Calculated properties

r2SCAN+U gives lanthanum iron oxide (La<sub>2</sub>FeO<sub>5</sub>) (space group P2<sub>1</sub>/m) a volume of 15.2 Å3/atom.
PBE linear response, Monte Carlo predicts that Lu6VSb2 (space group P-62m) (transition: Curie) has a T<sub>C</sub> from linear-response J<sub>ij</sub> of 158 K.
GGA-PBE gives aluminum vanadium oxide (Al<sub>2</sub>V<sub>4</sub>O<sub>13</sub>) (space group C2/m) a total magnetic moment per atom of 0.00 Bohr magnetons per atom.
r2SCAN+rVV10 gives BaMn<sub>2</sub>Sn<sub>2</sub> intermetallic (space group I4/mmm) a highest magnetic moment on any atom of 4.12 μB, a magnetization of 0.00 T, a Fermi-level spin polarization magnitude of 0.0 % and a ferromagnetic stabilization energy relative to the lowest competing magnetic order of -100 meV per magnetic atom.
GGA-PBE gives gadolinium beryllium boride (Gd<sub>2</sub>BeB<sub>7</sub>) (space group Pmc2<sub>1</sub>) a total magnetic moment per atom of 0.00 Bohr magnetons per atom.
r²SCAN gives Gd<sub>3</sub>SbO<sub>7</sub> (space group Cmcm) a volume of 13.7 Å3/atom.
r2SCAN+rVV10 gives Al<sub>3</sub>SbSe<sub>4</sub> (space group Pnma) a volume of 25.8 Å3/atom.
r2SCAN+D4 gives SiClF<sub>3</sub> (space group R3m) a ρ of 2.00 g/cm^3 and a decomposition energy (negative if stable) of 24 meV/atom.
r²SCAN gives CaYCu<sub>4</sub> intermetallic (space group Imm2) a total magnetic moment per atom of 0.00 Bohr magnetons per atom.
r²SCAN predicts that lead tin selenide (PbSnSe<sub>2</sub>) (space group R-3m) has a volume of 28.4 Å3/atom.
r2SCAN+rVV10 predicts that CrSCl (space group P3m1) (remark: the magnetic order is undecided) has a highest magnetic moment on any atom of 2.78 μB, a magnetization of 0.59 T and a ferromagnetic stabilization energy relative to the lowest competing magnetic order of 0.0 meV per magnetic atom.
a test of r2SCAN+rVV10's magnetic order (no splitting calculated) gives FeSbO4 (space group P21/c) an average altermagnetic spin splitting (HSE06) of 0.000 eV.
r2SCANh predicts that CaSnN2 (space group R-3m, #166) has a formation energy per atom of -0.58 eV/atom.
r2SCANh gives strontium actinium copper hydride (SrAcCuH<sub>6</sub>) (space group C2) a formation energy per atom of -0.44 eV/atom.
r²SCAN gives ZrReNi2B2 (space group Cmmm) a total magnetic moment per atom of 0.00 Bohr magnetons per atom.
r2SCAN+rVV10 predicts that Y(BH4)Br2 (space group I222) has an E<sub>exf</sub> of 12.2 meV/Å^2.
HSE predicts that glaserite-type NaBaPO<sub>4</sub> has a calculated minimum direct band gap of 6.50 eV, a ρ of 4.09 g/cm^3 and a decomposition energy (negative if stable) of 47 meV/atom. In the lab, NaBaPO4 (phase not stated) shows a density of 4.27 g/cm³ (Eu-doped).
HSE gives gold gallium chloride (AuGaCl<sub>4</sub>) (space group C2/m) a calculated band gap of 4.11 eV.
G0W0 from r2SCAN predicts that strontium tin phosphide (Sr<sub>5</sub>Sn<sub>2</sub>P<sub>6</sub>) (space group Pbam) (start: r²SCAN) has a lowest direct E<sub>g</sub>^QP (G0W0 from r2SCAN) of 1.28 eV and a lowest direct bandgap relative to the fundamental bandgap (one-shot GW from r2SCAN) of 0.03 eV.
GGA-PBE predicts that CaScGeSi (space group Pmmn) has a total magnetic moment per atom of 0.00 Bohr magnetons per atom.
GGA-PBE gives cubic antiperovskite Ca<sub>3</sub>SnN a volume of 23.6 Å3/atom.
rev-vdW-DF2 predicts that Cs<sub>2</sub>Ta<sub>3</sub>I<sub>6</sub>Cl<sub>3</sub> (space group C2/m) has a formation energy per atom of -1.03 eV/atom.
r2SCAN+rVV10 predicts that ScZr<sub>2</sub>ICl<sub>6</sub> (space group P312) has a volume of 26.6 Å3/atom.
r²SCAN gives lutetium tantalum oxide (LuTaO<sub>4</sub>) (space group P2<sub>1</sub>) a ρ of 10.04 g/cm^3 and an E<sub>coh</sub> of 7.41 eV/atom. When LuTaO4 (phase not stated) is measured, the density is 9.75 g/cm³.